Calculated properties

At the GGA-PBEsol level, the band of the antisymmetric deformation of CH3 bonded to Si (mixed with the umbrella of CH3 bonded to N; 7 modes per cell) at the reacting site before the step SiMe3* → SiMe2* + Me* (earlier: SiMe3(NMe2) dissociates at its bond to NMe2) on bare Al(111) (1.1 nm² cell) (remark: such values missed their lab check in r2SCAN+rVV10) shows a harmonic band position averaged over modes with intensities as weights of 1372 cm^-1.

According to transition-state theory on RPBE//r2SCAN+rVV10, the etch step (*O)SiF(CH3)2 + HF(g) → *OH + SiF2(CH3)2(g) (HF breaking the last Si-O back bond) on α-cristobalite SiO2(101) with 4.9 single silanols per nm² (1.63 nm² cell) (remark: r2SCAN+rVV10 missed its lab check on barriers) has a decadic logarithm of the barrier-crossing frequency per vacant site in s⁻¹ from the gas at 1 Torr and 25 °C of -12.9, a decadic logarithm of the barrier-crossing frequency per vacant site in s⁻¹ from the gas at 1 Torr and 250 °C of -6.2, a decadic logarithm of the barrier-crossing frequency per vacant site in s⁻¹ from the gas at 1 Torr and 600 °C of -2.6 and a log₁₀[k(25 °C)/s⁻¹] for reaction from the adsorbed complex of -5.3.

According to LAK on r2SCAN geometries, an O atom (bonded to 1 Ga and 2 Zn; 3.16 Å from the defect) at an O vacancy (charge 0; the missing O was bonded to 1 Ga and 2 Zn; nearest metals Ga at 1.5 Å, Zn at 1.5 Å, Zn at 1.9 Å, Ga at 3.0 Å and Zn at 3.3 Å) in gallium zinc oxide (amorphous, 1 Ga per 2 Zn) (remark: such values missed their lab check; a learned potential made the glass; the sign means little, as η is near 1) has a C_Q(¹⁷O) of 2.92 MHz.

According to DD-PBE0 on HSE06 geometries, a Si(Zr)-Si(Zr) pair in m-zirconia (charge +1, spin 1/2, about C1 symmetry, nucleus: Zr with 7 O at 2.04 to 2.37 Å, 2.16 Å from the atom with the most spin) has an e²qQ/h (⁹¹Zr) of 30.3 MHz and a N↑ − N↓ in the atom's Voronoi cell of -0.005 electrons.

At the r²SCAN level, diffusion of the Si self-interstitial along the (103)[010] symmetric tilt grain boundary in C11b WSi2 (remark: not checked against measurements) shows a migration barrier in the easiest direction minus the bulk's, plus the segregation energy of -1.01 eV.

At the B2GP-PLYP-D3(BJ)//ωB97X-D3(BJ) level, the gas-phase dissociative electron attachment e⁻ + ScCl3(PMe3) → ScCl3⁻ + PMe3 (remark: not checked against measurements) shows a 0 K thermochemical threshold energy of -0.06 eV.

At the RPBE on r2SCAN geometries level, Bi at an Ta site in a-Ta4N5 (site-averaged) (remark: not checked against measurements; a learned potential made the glass; some hops differ from the host atom's; only 2 sites gave a value; sites were chosen for an easy hop of the host's atom) shows an attractive interaction energy with a neighbouring Ta vacancy (negative if repulsive) of -0.07 eV and a vacancy-hop activation energy relative to Ta self-diffusion (migration barrier difference minus binding energy) of -0.04 eV.

According to optB86b-vdW on r2SCAN geometries, antimony impurity atoms dissolved in IrO2 (iridium oxide) in P42/mnm (chemical-potential range limited by precipitation of the pure elements or by vacancies forming spontaneously, without other compounds as competing phases) (remark: not checked against measurements; this route is in doubt) has an equilibrium interstitial diffusion activation energy Q in the Ir-rich limit, measured from its lowest-energy site of 6.73 eV and an equilibrium interstitial diffusion activation energy Q in the O-rich limit, measured from its lowest-energy site of 9.56 eV.

At the rev-vdW-DF2//r2SCAN+rVV10 level, the ligand transfer F* + BCl3 → Cl* + BFCl2, which hands Cl to a top Sc atom (originally bonded to 5 F) on ScF3(100) at its fivefold site (1.62 nm² slab cell) (remark: r2SCAN+rVV10 missed its lab check on barriers; a higher saddle may lie on the way; a lower path may exist; a more strongly bound state lies off this path) shows an effective barrier including desorption, defined as the largest rise from any state to a later state of 0.98 eV.

According to ωB97M-V/SMD//B3LYP-D4, the second transition state in the aqueous cleavage of the In-O bond of InCl2(H2O)-OIn(OH)2(H2O) (a cluster model of In2O3) by F⁻ (3 further explicit waters, etchant at 1 mol/L, a path on which the metal first binds the new group; at this point: In-O breaks) has a WBI(In–O_leaving) of 0.06, an IAO partial charge of the central In of 1.34 e and a partial charge on the leaving oxygen from intrinsic atomic orbital analysis of -0.99 e.

At the r²SCAN level, an In atom (bonded to 4 O and 1 H; to 5 O without the defect; 1.95 Å from the defect) at interstitial H (charge -1; as H on metal; nearest metals Ga at 1.8 Å, In at 2.0 Å, In at 2.7 Å, Ga at 3.2 Å and In at 3.4 Å) in amorphous In-Ga oxide (In:Ga = 1:2) (remark: such values missed their lab check, which had only other elements; a learned potential made the glass; usually not the lowest form at this charge) shows a ¹¹⁵In nuclear quadrupole coupling constant (C_Q) of 140 MHz and an EFG tensor asymmetry of 0.49.

According to r2SCAN + T-matrix and Boltzmann transport, the As(i) defect in AlN (aluminum nitride) (uncharged defect with 1 unpaired spin, mean over directions) (remark: this method missed its lab check; leaves out scattering by the defect's spin or reorientation; rough, as it's largely extrapolated to long waves) has a k_L (300 K, defect conc. 1e21 cm⁻³) of 29.9 W/(m·K).

According to ωB97M-V/SMD//B3LYP-D4, the aqueous oxidation of the Si-Si bond of SiH(OSiH3)2-SiH3 (a cluster model of silicon's native oxide) by H2SO5 (+3 explicit H2O, [preassociated etchant] = 1 M, one-step oxidation) (remark: this method missed its lab check; the change with temperature is unreliable) has an overall free-energy barrier ΔG‡ (80 °C, largest climb from the reactants or any earlier minimum) of 107.3 kJ mol⁻¹, a log10 of the per-bond transition state theory rate in s⁻¹ at 80 °C with 1 M preformed etchant complex of -3.0, an overall free-energy barrier ΔG‡ (130 °C, largest climb from the reactants or any earlier minimum) of 117.1 kJ mol⁻¹ and a log10 of the per-bond transition state theory rate in s⁻¹ at 130 °C with 1 M preformed etchant complex of -2.3.

At the HSE06 level, B on Mg's site next to a vacancy of Mg in MgO in Fm-3m (charge 0, spin 1/2, about Cs symmetry, nucleus: O with 6 Mg at 2.08 to 2.14 Å, 2.93 Å from the atom with the most spin, mean of 2 alike) (remark: HSE06, which gave the structure, may spread the hole too far) shows a principal component of A(¹⁷O) with the smallest absolute value of 2.96 MHz, a ¹⁷O HFC principal value A_ii (second largest in magnitude) of 2.99 MHz, a ¹⁷O A-tensor eigenvalue of largest magnitude of -12.1 MHz and a core-polarization contribution to the ¹⁷O isotropic hyperfine coupling constant of 4.01 MHz.

According to PBEsol on r2SCAN geometries, Pd migration by the interstitial mechanism in ZrC in Fm-3m (remark: not checked against measurements) has an E_m (3D) of 2.30 eV, a formation energy of the highest transition state for Pd migration, referenced to bulk Pd of 8.03 eV, a true interstitial energy above the ground-state configuration on a host lattice site of 1.78 eV and a diffusion barrier between interstitial sites, excluding paths that rest on a host atom's site of 0.52 eV.

At the HSE06 on r2SCAN geometries level, a Zn atom (bonded to 4 O; 3.52 Å from the defect) at an O vacancy (charge 0; the missing O was bonded to 1 In and 3 Zn; nearest metals In at 2.1 Å, Zn at 2.2 Å, Zn at 2.5 Å, Zn at 2.7 Å and Zn at 3.1 Å) in indium zinc oxide (amorphous, 1 In per 5 Zn) (remark: such values missed their lab check; a learned potential made the glass; it may ionize in a larger cell) shows a ⁶⁷Zn quadrupolar coupling constant C_Q of 14.1 MHz.

At the GGA-PBEsol level, Al-site Mg at the [1-10] symmetric tilt Σ3 (111) grain boundary in CsCl-type RhAl (one impurity atom per 0.61 nm²) (remark: not checked against measurements) shows a lowest segregation energy, referenced to a substitutional site in bulk RhAl (negative values favour segregation) of 0.08 eV.

According to HSE06, a Si(Hf)-O(i) pair in ordered Hf0.5Zr0.5O2 in Pc (polar orthorhombic phase, Hf and Zr in alternate (001) planes, charge +1, spin 1/2, about C1 symmetry, nucleus: O with 1 Si at 1.80 Å, 2 Zr at 2.12 to 2.79 Å and 1 Hf at 2.31 Å, 2.49 Å from the atom with the most spin) (remark: this charge is never the stable one) has a principal component of A(¹⁷O) with the smallest absolute value of -1.28 MHz, a ¹⁷O HFC principal value A_ii (second largest in magnitude) of -1.46 MHz, a ¹⁷O A-tensor eigenvalue of largest magnitude of -11.1 MHz and a core-polarization contribution to the ¹⁷O isotropic hyperfine coupling constant of 2.38 MHz.

At the rev-vdW-DF2 level, (CH3)3CNH2* dissociation to CH3C(CH2)(CH3)NH2* + H* on Cl/Ru(0001) with 5.9 Cl atoms/nm² (slab cell with a surface area of 1.02 nm²) shows a breaking C-H bond distance at the TS of 1.62 Å, a ν_imag of the transition state (magnitude, slab frozen) of 869 cm^-1, a net charge on the adsorbate at the saddle point (Bader partitioning) of 0.03 e and a change in forward activation energy on including zero-point energy of -0.16 eV.

According to r²SCAN, Ag at the coincidence interface of Rh(111) with Si-terminated 3C-SiC(111) (one solute atom per 0.75 nm², matched at 4:3 surface cells, rotated by 30°, SiC strained by 0.7% and 0.7%) (remark: this method missed its lab check; an idealized interface, with no sites tried inside the SiC; the conductor would break within itself first; includes a transfer of charge that parted faces wouldn't have) has a Δ(2γ_int) per solute atom in the Rice-Wang model, solute on the SiC fracture surface (negative = embrittling) of -0.58 eV and a ΔW_sep (solute on the SiC fracture surface) of -0.12 J m-2.

According to HSE06-D3(BJ)//r2SCAN+rVV10, the reaction GaCl3(g) → GaCl2* + Cl* (dissociative adsorption; GaCl2 goes to the P atom and Cl to the In atom) at two bonded surface atoms (bare In and bare P) on adsorbate-free InP(110) (in-plane supercell area 1.47 nm²) (remark: r2SCAN+rVV10 missed its lab check on barriers) has an activation energy from the adsorbed state of 0.84 eV, an E_TS − E(separated reactants) of -1.87 eV and an activation energy for the back reaction of 0.26 eV.

According to r²SCAN, an O atom (neighbours Ga at 1.95 Å (which has 4 O), Ga at 1.99 Å (4 O), Zn at 2.11 Å (5 O), In at 2.33 Å (5 O); 1.64 Å from the defect) at an O vacancy (charge +2; the missing O was bonded to 2 In, 1 Ga and 1 Zn; nearest metals Ga at 1.6 Å, Zn at 1.9 Å, In at 2.5 Å, In at 2.7 Å and In at 3.3 Å) in amorphous In-Ga-Zn-O (In:Ga:Zn = 2:1:2) (remark: not checked against measurements; a learned potential made the glass; includes a lasting rearrangement of the glass; without the cell's charged background, about 0.2 eV higher per unit of positive charge; with the core hole its sign may differ) has an initial-state chemical shift of the O 1s binding energy from its mean in the defect-free film of 0.85 eV and a ΔE_B(O 1s, initial state) with respect to the same site in the defect-free cell of 0.58 eV.

At the r2SCAN+rVV10 level, HfO2:Sn (6.25 cat%) in the monoclinic P21/c phase (epitaxially strained to the (001) plane of the polar phase at -2% biaxial strain, in its own lowest-energy orientation, single Hf30Sn2O64 SQS) (remark: not checked against measurements) shows a ΔE vs. polar Pca21 film of -32.9 meV per formula unit.

According to r2SCAN+rVV10 + harmonic transition-state theory on rescaled r2SCAN geometries and vibrations, S migration by the interstitial mechanism in TaN in P-62m (at rest S takes a site of N and pushes that atom out, in the fastest direction, along [001]) (remark: not checked against measurements; the small cell strains the interstitial, raising its energy; the small cell strains the saddle, raising its energy; one saddle of the network is mostly a move of host atoms, with an assumed prefactor; a lower path may have been missed; most of the impurity would be trapped at vacancies, so a measured diffusivity would be lower) has a log₁₀[D(100 °C)/(m² s⁻¹)] of -70.7, a log₁₀[D(400 °C)/(m² s⁻¹)] of -42.4, a log₁₀[D(800 °C)/(m² s⁻¹)] of -29.3, an Arrhenius activation energy E_a of diffusion at 400 °C of 4.69 eV and a log10 D_0 (D_0 in m²/s, T = 400 °C) of -7.3.

At the LC-ωPBE-D3(BJ)/SMD//B3LYP-D4 level, the Si–Ge oxidation reaction between HO2⁻ and the SiH2(GeH3)–GeH3 molecular cluster model of SiGe in aqueous solution (multistep oxidation in 1 M etchant with 2 extra explicit solvent waters) (remark: this method missed its lab check; the change with temperature is unreliable; ωB97M-V's barriers for Ge and SiGe are far above those from measured etch rates) shows a lg(k/s⁻¹) per bond from Eyring theory at 80 °C and c(etchant) = 1 mol/L of -0.2.

According to RPBE//rev-vdW-DF2, the reaction Ti(N(CH3)2)2Cl2* → Ti(CH3NCH2)(N(CH3)2)Cl2* + H* on Al-terminated γ-TiAl(110) precovered with 17.5 Al per nm² (slab cell with a surface area of 1.37 nm²) (remark: the barrier may be too high, as the path starts above the reactants' lowest state; the barrier may be too low, as DFT didn't follow the whole path) has an energy of the activated complex relative to the reactant in the gas phase of 1.29 eV and a transition-state destabilisation relative to the clean surface, both energies referenced to the gas (positive = less stable) of 0.24 eV.

At the HSE06 (partly with r2SCAN force constants) + T-matrix and Boltzmann transport level, Ni on Ga's site in alpha-Ga2O3 in R-3c (charge -1, 2 unpaired electrons, no free-carrier scattering, averaged over directions) (remark: the same calculation in r2SCAN missed its lab check on dopants that give free carriers; the defect's scattering is probably a little low; leaves out scattering by the defect's spin or reorientation) shows a phononic thermal conductivity at 300 K with 1 × 10¹⁷ defects per cubic centimeter of 14.7 W/(m·K), a κ_L at 300 K with 1 × 10¹⁸ defects/cm³ of 14.7 W/(m·K), a κ_ph (T = 300 K, n_def = 1 × 10¹⁹ cm⁻³) of 14.7 W/(m·K), a lattice heat conductivity for 1 × 10²⁰ defects per cubic centimetre at 300 K of 14.5 W/(m·K) and a k_L (300 K, defect conc. 1e21 cm⁻³) of 13.0 W/(m·K).

At the r2SCAN-D4//ωB97X-D3(BJ) level, the gas-phase dissociation MnCp(CO)(NH3) → MnCp(CO) + NH3 (remark: not checked against measurements; a ground state's spin is unsure) shows an energy required to break the bond at T = 0 K of 0.80 eV.

At the RPBE//rev-vdW-DF2 level, MoO2Cl2* dissociation to MoOCl2* + O* on Cl/Mo(321) with 7.2 Cl atoms/nm² (slab cell with a surface area of 1.11 nm²) (remark: the layer rearranges into a higher form than its reference, and a lower one may exist) shows an activation barrier relative to the adsorbed reactant of 0.50 eV, an energy of the activated complex relative to the reactant in the gas phase of 0.09 eV and a transition-state destabilisation relative to the clean surface, both energies referenced to the gas (positive = less stable) of 3.94 eV.

According to HSE06, the Be(Si) defect in 3C-silicon carbide in F-43m (3C polytype, charge -1, spin 1/2, about C3v symmetry, nucleus: C with 1 Be at 1.82 Å and 3 Si at 1.85 to 1.86 Å, 3.22 Å from the atom with the most spin, mean of 3 alike) has a ¹³C Fermi contact term a of 9.58 MHz, an anisotropic ¹³C HFC A_aniso (A∥ = A_iso + 2A_aniso) of 4.04 MHz, a N↑ − N↓ in the atom's Voronoi cell of 0.036 electrons, a s-orbital spin population in the atom's PAW sphere of 0.002 electrons and a p-orbital spin population in the atom's PAW sphere of 0.021 electrons.

According to HSE06 ΔSCF on r2SCAN+rVV10 geometries, a C atom (in C5H13AlO; bonded to 3 H and C; one of 2 alike) of reacted AlMe2(OiPr) (turned into C5H14AlO2 (with OH from the slab, on Si)) on Si0.5Ge0.5(100) with all dimers as OH–Si–Ge–H, alternating in orientation along the row (θ = 0.82 nm⁻²) (remark: not checked against measurements; one random arrangement of the alloy; other products may be lower) has a shift in carbon 1s binding energy from that of carbon bonded to 3 H and one C in gaseous dimethylaluminium isopropoxide of -1.32 eV.

According to r²SCAN, an O atom (bonded to 3 In and 1 Zn; 3.23 Å from the defect) at an O vacancy (charge +2; the missing O was bonded to 3 In; nearest metals In at 2.3 Å, In at 2.5 Å, In at 3.2 Å, In at 3.6 Å and In at 3.7 Å) in indium zinc oxide (amorphous, 5 In per 1 Zn) (remark: such values missed their lab check; a learned potential made the glass; includes a lasting rearrangement of the glass) has a C_Q(¹⁷O) of 2.28 MHz and an EFG tensor asymmetry of 0.69.